According to HSE06, La2Zr2GeO9 (No. 12) has a lattice parameter a of 17.59 angstrom, a unit-cell edge length b of 6.144 angstrom, a lattice constant c of 7.845 angstrom and an interaxial angle β in the conventional cell of 111.0 degrees.

At the r2SCAN+rVV10 level, an iodine dopant on a tellurium site (site 1 of 3) in WMoSTe3 (No. 8) (substituted fraction x = 1/12) shows a lattice parameter a of 6.955 angstrom, a unit-cell edge length b of 27.73 angstrom, a lattice constant c of 3.456 angstrom, a doped-site bond distance d_avg, averaged over the 3 nearest neighbours of 2.783 angstrom and a ΔV/V (per-atom volumes) of 0.883 %.